First-principles data

| compound | symmetry | theory | remark | result |
|---|---|---|---|---|
| molybdenum diselenide (0001) covered by barium fluoride (111) | - | r2SCAN+rVV10 with HSE06 band edges | - | valence band discontinuity ΔEv (positive if higher in BaF2) -3.57 eV; conduction band discontinuity ΔEc (positive if higher in BaF2) 3.86 eV |
| La1 Mg2 Si2 | P4/mmm | DFT-r2SCAN | - | B0 69 GPa |
| trinickel diselenide (10-11) on lithium hydride (100) | - | r2SCAN+rVV10 | this method failed a lab check: work of separation | work of separation 0.576 J/m² |
| Mg1 Pd1 | P4/mmm | DFT-r2SCAN | - | ΔHf -0.72 eV atom⁻¹ |